Simulation summary

Q: What does TASK give for a sheet of gamma′-gallium selenide (layer count 2)?
A: The ionization potential is 5.65 eV.
When GaSe (phase not stated) is measured, the ionisation energy is 5.4 eV.

Task: estimate the DFT (LDA) result for MgZnO2 [Cm, No. 8].
Answer: calculated largest gap near EF 1.691 eV and calculated energy gap between occupied and unoccupied states 1.691 eV
Experimentally, Mg0.5Zn0.5O (alloy) has a band gap of 4.5 eV (film).

Task: estimate the DFT-HSE06 result for MnAu4Al2 [I4/mmm, No. 139].
Answer: electronic density of states near the Fermi level (within about 0.4 eV) 0.297 states/eV per atom and highest spin moment of any atom 4.289 μB

Q: What does r²SCAN+D4 give for substitutional Te on the As site (next to 3 Al and 1 B) in AlB2As3 [P3m1, No. 156] (1 in every 27 substituted)?
A: The calculated largest gap near EF is 0.430 eV and the calculated energy gap between occupied and unoccupied states is 0.000 eV.

Q: What does DFT-HSE06 give for In4Au3SnBi [P3m1, No. 156]?
A: The electronic density of states near the Fermi level (within about 0.4 eV) is 0.313 states/eV per atom.

Q: What does r²SCAN+D3(BJ) give for SrCa2Cu9 [C2/m, No. 12]?
A: The volume per atom is 15.9 Å³/atom.

Q: What does DFT-r2SCAN give for the (001) surface of PbO2 [Pnnm] (8.5 Å film)?
A: The calculated energy gap is 0.22 eV.
When bulk PbO2 (β, P42/mnm) is measured, the optical gap is 1.7 eV.

Task: estimate the DFT-r2SCAN result for neutral H in an interstitial position in CaTl2Br4 [P-1, No. 2] (35-atom simulation cell, with respect to the elemental phases) (remark: doubtful: it includes the strain energy of another functional's geometry).
Answer: defect formation enthalpy ΔHf 2.98 eV

Q: What does DFT-HSE06 give for substitutional As on the P site (4-fold site) in BaCu2P2 [Cmme, No. 67] (1 in every 12 substituted)?
A: The electronic density of states near the Fermi level (within about 0.4 eV) is 0.287 states/eV per atom.

Q: What does r²SCAN+rVV10 give for Ta2MoWS8 [Pmm2, No. 25]?
A: The calculated energy gap is 0.00 eV.

Task: estimate the MACE-MPA-0 (machine-learned potential) result for CaPbSn2Te2S2 [Imma, No. 74].
Answer: volume per atom 30.1 Å³/atom

Task: estimate the TM result for substitutional Br on the S site in Mg4STe3 [Pmn2_1, No. 31] (1 in every 4 substituted) (remark: doubtful: it includes the strain energy of another functional's geometry).
Answer: substitution energy E_sub 2.23 eV

Q: What does MACE-MPA-0 (machine-learned potential) give for Pb2SSe [Pmn2_1, No. 31]?
A: The Hill shear modulus is 19.12 GPa, the E_Hill is 49.31 GPa, the VRH Poisson's ratio is 0.289, the longitudinal wave velocity of the polycrystalline aggregate is 2.925 km/s, the transverse wave speed cT in a polycrystalline solid is 1.592 km/s and the Debye temperature ΘD from the average sound velocity is 172.3 K.

Q: What does mBEEF give for CdHg2Se3 [Cmc2_1, No. 36]?
A: The ΔE_mix vs. P63mc CdSe and P63mc HgSe is 4.517 meV atom⁻¹.

Task: estimate the DFT-r2SCAN result for substitutional Cr on the Nb site in Zr4NbZn3 [P4/mmm, No. 123] (1 in every 4 substituted) (remark: doubtful: a missing or small moment may come from starting with too little spin, or none).
Answer: substitution energy E_sub 0.53 eV

Task: estimate the HSE12 result for NiCu2Sn4 [C2/m, No. 12].
Answer: electronic density of states near the Fermi level (within about 0.2 eV) 0.248 states/eV per atom